Computed values

CuAu I, (101) slab | RPBE | adsorption energy of S by RPBE -0.51 eV